1. Zr2NTe in P63/mmc, (0001) slab, sites: 2: RPA, on RPBE's structures RPA adsorption energy of CO -2.08 eV
2. Ti2Pd5Ag4Pb in P4/mmm: r2SCAN total magnetic moment per atom 0.00 μB/atom
3. V5Te8 in C2/m: r2SCAN cell volume per atom 25.4 Å³/atom
4. CaSc2O4 (calcium scandium oxide) in Cmcm, spin polarisation off: r2SCAN theoretical density 3.89 g/cm^3, atomisation energy per atom 6.75 eV atom⁻¹ [observed: CaSc2O4 (Pnma): density 3.89 g/cm³]
5. Sn5Se7 in C2/m, (20-1) slab: r²SCAN+rVV10 surface energy σ 0.29 J/m^2
6. AuSn15Te16 in R3m: r²SCAN+rVV10 cell volume per atom 31.6 Å³/atom
7. Ti3CO in C2/c, (110) slab: r2SCAN work function φ 2.97 eV
8. ScTaN2 in P63/mmc: r2SCAN theoretical density 9.83 g/cm^3, ΔE vs. competing phases -77 meV atom⁻¹, atomisation energy per atom 7.26 eV atom⁻¹
9. Ga2GeTe in I-42d: r²SCAN, harmonic frequency of the lowest-lying optic mode at the Brillouin-zone centre (r²SCAN, imaginary taken as negative) 61 1/cm, highest Γ-point phonon frequency without LO-TO splitting (r2SCAN) 292 1/cm, minimum r2SCAN phonon frequency at cell-doubling zone-boundary points (negative if imaginary) 48 1/cm, largest imaginary phonon frequency (r2SCAN, given as negative, 0 if none) 0 1/cm, maximum phonon frequency (r2SCAN) 295 1/cm, average phonon frequency (r2SCAN) 151 1/cm
10. IrGa15Si8Te8 in C2: r²SCAN+rVV10 shear elastic modulus 30 GPa, tensile modulus 77 GPa
11. ZnIn4P4S in R3m: G₀W₀@r²SCAN (with r²SCAN's spin-orbit coupling added) calculated lowest direct G₀W₀ quasiparticle gap including SOC 1.42 eV, calculated difference between the direct and fundamental band gaps (G0W0+SOC) 0.00 eV
12. rhombohedral divanadium trioxide: r²SCAN+rVV10 formation enthalpy -2.70 eV atom⁻¹ [observed: formation enthalpy -296 kcal/mol (298 K)]
13. Ba3Pd4Bi4 in Immm: r²SCAN+rVV10 theoretical density 9.30 g/cm^3, ΔE vs. competing phases 90 meV atom⁻¹, atomisation energy per atom 3.84 eV atom⁻¹, DOS at EF 0.57 per eV per atom
14. Fe5CoGa6 in Cmmm: r2SCAN cell volume per atom 12.8 Å³/atom
15. Rh2HfSi in Cmcm: r2SCAN formation enthalpy -1.04 eV atom⁻¹
16. TlAl7Si16O40(O2)4 in P1, (010) slab: r²SCAN+rVV10 surface energy σ 0.12 J/m^2
17. SrPt3Cu2 in P6/mmm, (11-21) surface: r2SCAN surface energy σ 1.53 J/m^2
18. Ti5WRe4 in R-3m: r2SCAN formation enthalpy -0.31 eV atom⁻¹
19. AgZn3InS5 in P1: r2SCAN electronic part of the relative permittivity at the r²SCAN level 5.78
20. MgZn2Se3 in Cc: an optimally tuned hybrid (PBE-based, with a spin-orbit correction) calculated optimally tuned hybrid-functional separation between the lowest direct gap and the fundamental gap 0.00 eV
21. KVMoO6 in Pnma, pair: Mo V: a learned potential, in random cells that it relaxed and DFT didn't MLFF-predicted energy of ordering for MLFF-relaxed structures not relaxed in DFT 15 meV atom⁻¹
22. ThPt2Ge2 in P4/nmm, (101) surface: r2SCAN surface energy σ 1.35 J/m^2
23. Ta5H3 in P1: r2SCAN energy of hydrogen adsorption with the regularized-restored SCAN (r²SCAN) functional -1.24 eV
24. Co8PdGe8Te7 in P1: HSE06 calculated electronic band gap 0.50 eV
25. V5Sb4 in I4/m: PBEsol theoretical density 7.66 g/cm^3, ΔE vs. competing phases 39 meV atom⁻¹, DOS at EF 0.68 per eV per atom
26. Er2CuAl in Fm-3m, (110) slab: r2SCAN (remark: on (110), with the saddle 0.39 eV below the gas) activation barrier Ea for dissociative adsorption of NH3(g) calculated with the r2SCAN functional 0.00 eV
27. MgPtIn in F-43m: r²SCAN+rVV10 shear elastic modulus 25 GPa, tensile modulus 68 GPa
28. Pt15GaB16 in Cm: r2SCAN theoretical density 14.14 g/cm^3, ΔE vs. competing phases 70 meV atom⁻¹, atomisation energy per atom 6.01 eV atom⁻¹, DOS at EF 0.18 per eV per atom
29. Zr5Sb3N in P63/mcm, (11-22) slab: r2SCAN (remark: on (11−22), next to Zr) dissociation barrier of adsorbed H2 (r2SCAN) 0.17 eV, DFT-r2SCAN energy of side-by-side H2 dissociation products -1.25 eV, energy of the H2 dissociation transition state with the r2SCAN functional -0.28 eV
30. Ag9GaSe6 in P213: r²SCAN+rVV10 shear elastic modulus 13 GPa, tensile modulus 37 GPa
31. Tl2Cu2Hf3Se8 in C2/m: a search for surface states (r²SCAN) (remark: a narrow gap among heavy atoms, without spin-orbit coupling) calculated energy depth to which empty surface states extend into the bandgap 0.00 eV, calculated extent of occupied surface states into the band gap 0.00 eV, calculated combined extension of occupied and unoccupied surface states into the gap 0.00 eV
32. Zr2TiN in Immm, (001) surface: r2SCAN work function φ 3.21 eV